Computed values

According to PET-MAD-S 1.6+D3(BJ) (machine-learned potential), Ga7AlAs7P in R3m (remark: without LO-TO splitting) has a top optical phonon of 382 cm-1. According to r2SCAN, TaCo2B4 in Immm (remark: without LO-TO splitting) has a top optical phonon of 823 cm-1. According to PBEsol, Zr6Ga2P in P-62m, No. 189 (remark: without LO-TO splitting) has a top optical phonon of 377 cm-1. At the r2SCAN+D3(BJ) level, BiInSb2Te6 in Cm, No. 8 (remark: without LO-TO splitting) shows a top optical phonon of 168 cm-1.